DFT results

We ran r²SCAN+rVV10 on KAuAsS3 (space group C2/m) and found that its electron effective mass along [010] is 0.22 mₑ, its conduction-band effective mass at 7° from the c axis is 0.59 mₑ and its me* (7° from a*) is 1.1 mₑ.
We ran DFT-r2SCAN on NaTlMg2F6 (space group P4/mmm) and found that its electron effective mass in the ab plane is 0.45 mₑ and its me* along c is 2.4 mₑ.
We ran r²SCAN+rVV10 on Cs2GeS3 (space group C2/m) and found that its effective electron mass at 21° to the [101] direction is 1.3 mₑ, its electron effective mass along [010] is 2.9 mₑ and its effective mass of electrons in the [10−1] direction is 3.7 mₑ.
We ran r²SCAN+rVV10 on C21H13N3O2 (space group P-1) and found that its effective electron mass at 12° to the [10−1] direction is 4.8 mₑ and its effective electron mass at 16° to the [101] direction is 10 mₑ.
We ran DFT-r2SCAN on CsBiSiO4 (space group P2_1/m) and found that its me* at 3° from a is 0.72 mₑ, its electron effective mass along [010] is 0.93 mₑ and its conduction-band effective mass at 3° from the normal to the (001) plane is 1.9 mₑ.
When C15H14BrN3O2S (space group P-1) is calculated with r²SCAN+rVV10, the me* (31° from a*) is 2.6 mₑ, the effective electron mass at 6° to the [1−1−1] direction is 6.7 mₑ and the effective electron mass at 22° to the [11−1] direction is 19 mₑ.
We ran r²SCAN+rVV10 on Sr3SbN (space group P6_3/mmc) and found that its electron effective mass in the ab plane is 0.59 mₑ and its me* along c is 0.33 mₑ.
When PuBr3-type dysprosium(III) chloride is calculated with r²SCAN+rVV10, the effective electron mass in the a direction is 0.89 mₑ, the electron effective mass along [010] is 1.1 mₑ and the me* along c is 1.6 mₑ.
When K3Nd2YSe6 (space group C2/m) is calculated with r²SCAN+rVV10, the electron effective mass along [010] is 0.48 mₑ, the effective electron mass in the a direction is 0.48 mₑ and the effective mass of electrons along the ab-plane normal is 0.73 mₑ.
When CsGa2H3P2O10 (space group P2_1/c) is calculated with DFT-r2SCAN, the electron effective mass along [010] is 0.42 mₑ, the me* at 9° from a is 0.48 mₑ and the conduction-band effective mass at 9° from the normal to the (001) plane is 0.58 mₑ.
We ran r²SCAN+rVV10 on C13H9CoNO5 (space group Imma) and found that its effective electron mass in the a direction is 19 mₑ.
We ran DFT-r2SCAN on KCu2AsS3 (space group P-1) and found that its conduction-band effective mass at 12° from the normal to the (001) plane is 0.89 mₑ, its effective electron mass at 15° to the b* axis is 2.5 mₑ and its me* at 16° from a is 3.6 mₑ.
When C10H9FN2O4 (space group P-1) is calculated with r²SCAN+rVV10, the effective electron mass at 3° to the [10−1] direction is 3.1 mₑ and the electron effective mass me* (12° off the b-axis) is 25 mₑ.
We ran DFT-r2SCAN on Cu(PF6)F (space group Imma) and found that its effective electron mass in the a direction is 6.4 mₑ and its electron effective mass along [010] is 35 mₑ.
When ZnV2O4 (space group P1) is calculated with r²SCAN+U, the effective electron mass at 4° to the [1−10] direction is 2.8 mₑ and the effective electron mass at 4° to the [110] direction is 45 mₑ.
We ran r²SCAN+U on Sr3LaCo2Ta2O12 (space group Pm) and found that its electron effective mass along [010] is 41 mₑ and its effective electron mass in the a direction is 50 mₑ.
When RbLiUSe3 (space group Cmcm) is calculated with r²SCAN+rVV10, the me* along c is 3.4 mₑ and the effective electron mass in the a direction is 10 mₑ.
We ran r²SCAN+rVV10 on BaGdAgSe2S (space group Cmcm) and found that its effective electron mass in the a direction is 0.47 mₑ, its electron effective mass along [010] is 0.82 mₑ and its me* along c is 1.1 mₑ.
We ran DFT-r2SCAN on Cr2VS4 (space group Cm) and found that its effective electron mass at 21° to the [101] direction is 0.91 mₑ, its electron effective mass along [010] is 1.6 mₑ and its effective electron mass at 21° to the [10−1] direction is 2.0 mₑ.
We ran r²SCAN+rVV10 on stannous sulfate (space group P-1) and found that its effective electron mass at 18° to the b* axis is 0.51 mₑ, its effective electron mass at 6° to the [10−1] direction is 0.78 mₑ and its effective electron mass at 23° to the [1−11] direction is 1.4 mₑ.
We ran r²SCAN+U on CuCoF5 (space group C2/c) and found that its electron effective mass along [010] is 20 mₑ and its effective electron mass at 14° to the [10−1] direction is 43 mₑ.
We ran DFT-r2SCAN on Cd2P3Cl (space group C2/c) and found that its effective electron mass at 2° to the [101] direction is 0.31 mₑ, its effective electron mass at 5° to the [10−1] direction is 0.38 mₑ and its electron effective mass along [010] is 0.52 mₑ.
When TlBiO2 (space group C2/c) is calculated with r²SCAN+rVV10, the me* (11° from a*) is 0.24 mₑ, the conduction-band effective mass at 11° from the c axis is 0.38 mₑ and the electron effective mass along [010] is 0.45 mₑ.
We ran r²SCAN+rVV10 on KNaBi2Cl8 (space group P2/m) and found that its electron effective mass along [010] is 0.30 mₑ, its me* along c is 2.1 mₑ and its me* (⊥ bc) is 34 mₑ.